DFT results

| compound | space group | system | theory | remark | result |
|---|---|---|---|---|---|
| TiGeO4 | I41md | boron replacing germanium, site fraction 1/8 | r2SCAN | - | a 6.364 angstrom; cell parameter along the c axis 5.894 angstrom; relative variation of the volume per atom 0.702 % |
| HgCd2O3(010) surface | Imm2 | 21.7-Å-thick slab | HSE06 | doubtful: it includes the strain energy of another functional's geometry | surface energy σ 0.76 J/m^2 |
| Nb2NiPt | C2/m | - | PBEsol | - | density of states within about 0.4 eV of the Fermi energy 0.922 states/eV per atom |
| beta1-Cu3Al | Fm-3m | Cd substituting for Al, 1 in 8 | HSE06 | doubtful: it includes the strain energy of another functional's geometry | substitution energy 0.91 eV |
| HfSnS4 | P3m1 | La substituting for Hf (site 1 of 2), 1 in 6 | rVV10 | - | substitution energy 0.48 eV |
| TlSO2F | P21/m | - | PBEsol | - | volume 18.7 A^3/atom |
| Pd2Se3 | - | neutral selenium-on-palladium antisite in a sheet, supercell size: 20 atoms | LDA | - | E_vac − E_CBM 4.77 eV |
| TiSc4Sb5(001) surface | I4/mmm | 14.4-Å-thick slab | PBEsol+DMFT | - | long-time d-shell moment in the paramagnet (maximum over sites) 0.371 μ_B; largest instantaneous d-shell magnetic moment 1.651 μ_B; quasiparticle mass enhancement factor m*/m_b 1.233 |
| RhIr2(001) surface | Immm | 12.1-Å-thick slab | v2-sregTM | - | calculated electronic band gap 0.00 eV |
| InPt4(100) surface | I4/m | 6.3-Å-thick slab | mBEEF | doubtful: it includes the strain energy of another functional's geometry | surface energy σ 1.50 J/m^2 |
| CuLi5O4 | C2/m | - | r2SCAN | - | volume 9.3 A^3/atom |
| double perovskite Ba2NaO6I | - | - | LDA | - | volume 13.8 A^3/atom |